{"compound": "cobalt(II) telluride (CoTe)", "space_group": "P4/nmm", "method": "r2SCAN+rVV10", "magnetic moment per atom [μB per atom]": 0.00}
{"compound": "BaCuFeO₃", "space_group": "Pna2₁", "method": "r2SCAN+U", "magnetic moment per atom [μB per atom]": 0.00}
{"compound": "TiNiSi-type MnCoSi", "method": "DFT-r2SCAN", "magnetic moment per atom [μB per atom]": 1.32}
{"compound": "SbF3", "space_group": "R3m", "method": "r2SCAN+rVV10", "magnetic moment per atom [μB per atom]": 0.00}
{"compound": "ZnZrTe₃", "space_group": "Pc", "method": "r2SCAN+rVV10", "magnetic moment per atom [μB per atom]": 0.00}
{"compound": "Fe4GaS8", "space_group": "F-43m", "method": "DFT-r2SCAN", "magnetic moment per atom [μB per atom]": 0.54}
{"compound": "RhPd₂", "space_group": "I4/mmm", "method": "DFT-r2SCAN", "remark": "the magnetic order is undecided", "magnetic moment per atom [μB per atom]": 0.28}
{"compound": "Bi₃InTe₆", "space_group": "C2/m", "method": "r2SCAN+rVV10", "magnetic moment per atom [μB per atom]": 0.00}
{"compound": "Li₃NbO₃", "space_group": "Pnma", "method": "DFT-r2SCAN", "magnetic moment per atom [μB per atom]": 0.00}
{"compound": "MgGa₂TiO₆", "space_group": "R3", "method": "DFT-r2SCAN", "magnetic moment per atom [μB per atom]": 0.00}
{"compound": "Cs₄AuInSn₃", "space_group": "P1", "method": "HSEsol", "magnetic moment per atom [μB per atom]": 0.00}
{"compound": "SrCaAgF₅", "space_group": "Pmmn", "method": "DFT-r2SCAN", "magnetic moment per atom [μB per atom]": 0.00}